Computed values

At the r²SCAN ΔSCF level, a Zn atom (with a share of the trapped electrons; neighbours O at 1.94, 1.99 and 1.99 Å; nearest metal Ga at 2.55 Å; 1.75 Å from the defect) at an O vacancy (charge 0; the missing O was bonded to 1 In, 1 Ga and 2 Zn; nearest metals Ga at 1.6 Å, Zn at 1.8 Å, In at 2.2 Å, Zn at 2.6 Å and Ga at 3.5 Å) in amorphous InGaZnO4 of low density (5.53 g/cm³) (remark: not checked against measurements; a learned potential made the glass) shows a Zn 2p binding energy relative to the average for zinc in the defect-free film of -0.15 eV.